{"formula": "monoclinic ZrO2", "sg": "P21/c", "case": "Ta–Al defect pair (Ta_Zr–Al_Zr), charge +1, spin 1/2, about C1 symmetry, nucleus: Zr with 7 O at 2.04 to 2.31 Å, 2.31 Å from the atom with the most spin", "xc": "r2SCAN on HSE06 geometries", "remark": "a lower, rearranged state exists", "⁹¹Zr quadrupole coupling constant C_Q [MHz]": -35.4, "atomic spin population (Voronoi partitioning) [electrons]": -0.013}